{"compound": "CuAuSn", "space_group": "I4/mmm", "method": "DFT-PBEsol", "enthalpy of formation [eV atom⁻¹]": -0.1}
{"compound": "CoNiCu", "space_group": "Imm2, orthorhombic", "method": "DFT-PBEsol", "enthalpy of formation [eV atom⁻¹]": 0.1}
{"compound": "ZnI2O6", "space_group": "P3, trigonal", "method": "PBE+D3", "remark": "doubtful: it includes the strain energy of another functional's geometry", "enthalpy of formation [eV atom⁻¹]": -0.4}
{"compound": "Zr2O2STe", "space_group": "P21", "method": "DFT-PBEsol", "remark": "doubtful: it includes the strain energy of another functional's geometry", "enthalpy of formation [eV atom⁻¹]": -2.3}
{"compound": "In2Ga3P2As3", "space_group": "Cm, monoclinic", "method": "PBE+D3(BJ)", "enthalpy of formation [eV atom⁻¹]": -0.3}
{"compound": "SnSSe", "space_group": "P21/m", "system": "sheet, 1 layer", "method": "DFT (LDA)", "remark": "doubtful: it includes the strain energy of another functional's geometry", "enthalpy of formation [eV atom⁻¹]": -0.4}
{"compound": "HfGeSi4N8", "space_group": "P1, triclinic", "method": "DFT-PBE", "remark": "doubtful: it includes the strain energy of another functional's geometry", "enthalpy of formation [eV atom⁻¹]": -0.7}
{"compound": "CrPtTe2", "space_group": "P-3m1", "method": "PET-OMat-S (machine-learned potential)", "enthalpy of formation [eV atom⁻¹]": -0.1}
{"compound": "TiNbSi4", "space_group": "Amm2, orthorhombic", "method": "DFT-PBEsol", "enthalpy of formation [eV atom⁻¹]": -0.6}
{"compound": "TaNb", "space_group": "Cmmm, orthorhombic", "method": "DFT-PBEsol", "enthalpy of formation [eV atom⁻¹]": 0.0}
{"compound": "Cd3SeTe2", "space_group": "P31m, trigonal", "method": "DFT (LDA)", "enthalpy of formation [eV atom⁻¹]": -0.4}
{"compound": "Sn2GeSi", "space_group": "R3m, rhombohedral", "method": "DFT (r2SCAN)", "remark": "doubtful: it includes the strain energy of another functional's geometry", "enthalpy of formation [eV atom⁻¹]": 0.1}
{"compound": "tritin tetranitride (Sn3N4)", "space_group": "P31c, trigonal", "method": "DFT (r2SCAN)", "remark": "doubtful: it includes the strain energy of another functional's geometry", "enthalpy of formation [eV atom⁻¹]": 0.2}
{"compound": "Bi2Sb4Se9", "system": "free-standing 2D crystal", "method": "optB88-vdW", "enthalpy of formation [eV atom⁻¹]": -0.2}
{"compound": "ZnTa3Ga", "space_group": "Cmmm, orthorhombic", "method": "PET-OMat-S (machine-learned potential)", "enthalpy of formation [eV atom⁻¹]": -0.1}
{"compound": "WMoGe2Si2", "space_group": "C2/m, monoclinic", "method": "PET-OMat-S (machine-learned potential)", "enthalpy of formation [eV atom⁻¹]": -0.2}